When the reaction Mo(N(CH3)2)* → Mo* + N(CH3)2* on Si-terminated tetragonal MoSi2(112) is calculated with harmonic transition-state theory on rev-vdW-DF2 (remark: this method missed its lab check on barriers; the saddle has no imaginary mode on a rigid slab; the barrier may be too low, as DFT didn't follow the whole path), the log10 of the forward rate constant in s⁻¹ (200 °C) is 2.4, the log10 of the forward rate constant in s⁻¹ (300 °C) is 4.2, the log10 of the forward rate constant in s⁻¹ (400 °C) is 5.5 and the log10 of the backward rate constant in s⁻¹ (300 °C, per site at unit coverages) is 5.9.